MnNbSe4 (space group C2/m, No. 12) by r2SCAN + spin-orbit coupling -> magnetic anisotropy energy density 0.020 MJ/m³, magnetic anisotropy energy (MAE) 0.0085 meV per magnetic atom
Nb2S3 (space group P21/m, No. 11) by r²SCAN -> slope of ω(P) for the highest-energy phonon 2.2 cm-1/GPa, Grueneisen coefficient of the highest-lying vibrational mode 0.45
GdReH9 (space group P63/mmc, No. 194) by r2SCAN shifted to the HSE06 gap -> direct optical absorption coefficient α at λ = 589 nm 16 per μm
LaIrSn2 (space group Cmcm, No. 63) by r²SCAN -> absolute value of the nuclear quadrupole coupling constant of iridium 190 MHz, highest Ir NQR frequency 102 MHz
Ca2AuP (space group R-3m), 197Au Mössbauer spectrum by r2SCAN+rVV10 -> gold quadrupole splitting Δ -0.54 mm/s, zz component of the Au electric-field-gradient tensor in its principal axis system -5.10 ×10²¹ V/m², EFG asymmetry (Au) 0.00
Ba3Sr3Sb2N2 (space group P63/mmc), holes by HSE06 + spin-orbit coupling -> S at carrier concentration 1e+21 cm⁻³ and T = 900 K 76 μV K⁻¹
CoSi2 on a Cd2SeTe(110) substrate by r2SCAN with HSE06 band edges (remark: this method failed a lab check: a barrier's change between two contacts on one III–V crystal; this method failed a lab check: a barrier's change between two nitrides or other such compounds on Si or Ge) -> electron Schottky barrier 0.00 eV, hole Schottky barrier 1.10 eV
Ba2ZnN2 (space group I4/mmm), N on Zn's site by r2SCAN with HSE06 band edges (remark: further charges may be stable) -> (3+/+) charge transition level above the VBM 0.81 eV, (3+/+) charge transition level below the CBM 0.46 eV
CsCdIrBr6 (space group P312, No. 149) by r2SCAN+rVV10 -> zz component of the Ir electric-field-gradient tensor in its principal axis system 1.38 ×10²¹ V/m², EFG asymmetry (Ir) 0.00, absolute value of the nuclear quadrupole coupling constant of iridium 27.2 MHz, highest Ir NQR frequency 13.6 MHz
rock-salt lithium chloride (space group Fm-3m, No. 225) by LAK -> bulk modulus B0 36 GPa [lab value: bulk modulus = 32.4 GPa]
NbFeRuPt (space group Pmmm, No. 47) by r2SCAN + spin-orbit coupling -> Fe orbital moment for magnetization along the a axis 0.055 Bohr magnetons, Ru orbital moment for magnetization along the a axis 0.022 Bohr magnetons, orbital magnetic moment of niobium with spins along the b axis -0.017 Bohr magnetons, orbital magnetic moment of iron with spins along the b axis 0.052 Bohr magnetons
PdIrSe4 (space group P2/m) by r2SCAN+rVV10 -> zz component of the Ir electric-field-gradient tensor in its principal axis system 11.0 ×10²¹ V/m², EFG asymmetry (Ir) 0.17, absolute value of the nuclear quadrupole coupling constant of iridium 216 MHz, highest Ir NQR frequency 109 MHz
Ba3ZnNb2O9 (space group P-3m1), O vacancy, site 6i at 0.17 0.83 0.68 by r2SCAN with HSE06 band edges (remark: further charges may be stable) -> (2+/+) charge transition level below the CBM 0.61 eV
GdMoN3 (space group C2/c, No. 15) by r²SCAN -> root-mean-square displacement of Gd along one axis at 298 K 0.083 angstrom, root-mean-square displacement of Mo along one axis at 298 K 0.067 angstrom, root-mean-square displacement of N along one axis at 298 K 0.091 angstrom
Mn2Pd2Au3 (space group C2/m, No. 12) by r2SCAN + spin-orbit coupling -> Mn orbital moment for magnetization along [−0.02 1 −0.01] 0.010 Bohr magnetons, Pd orbital moment for magnetization along [−0.02 1 −0.01] 0.001 Bohr magnetons, Mn orbital moment for magnetization along [1 0.08 0.33] 0.006 Bohr magnetons, Pd orbital moment for magnetization along [1 0.08 0.33] 0.005 Bohr magnetons
Mg2TiSnO6 (space group R3, No. 146) by r²SCAN -> root-mean-square displacement of Mg along one axis at 0 K 0.049 angstrom, root-mean-square displacement of Ti along one axis at 0 K 0.037 angstrom, root-mean-square displacement of Sn along one axis at 0 K 0.030 angstrom, root-mean-square displacement of O along one axis at 0 K 0.052 angstrom